Computed values

Formula  Space group  System  Theory  Remark  Result
monoclinic Mg2InPN4  Pc  -  DFT (r2SCAN)  -  ρ_calc 4.33 g/cm3; decomposition energy (negative if stable) 14 meV atom⁻¹; cohesive energy 4.40 eV per atom
cubic ordered Ga0.25Al0.75P  P-43m  gallium-site vacancy (V_Ga)  the study of a defect (r²SCAN, along one configuration coordinate)  -  FWHM of the defect emission band at 300 K 0.28 eV; total Huang-Rhys (HR) factor of the defect centre 7.6
trigonal ZrNb2C3  P-3m1  -  DFT (r2SCAN)  -  net spin moment 0.0 Bohr magnetons per atom
Hf2Co3Ni4  C2/m  (11-1) surface  DFT (r2SCAN)  -  surface energy 2.6 J/m2
triclinic Pb8Ge7RuF48  P-1  -  PBE0  the magnetic order is undecided  net spin moment 0.0 Bohr magnetons per atom
tetragonal ordered Cs0.25Na0.75Li3SiO4  I4/m  -  DFT (r2SCAN)  -  B0 77 GPa
tetragonal MgRhIn4  I4/mcm  -  r²SCAN+rVV10  -  net spin moment 0.0 Bohr magnetons per atom
rhombohedral In2Ti5N3(01-12) slab  R-3m  -  RPBE  -  DFT-RPBE adsorption energy Ead of molecularly adsorbed N2 -0.38 eV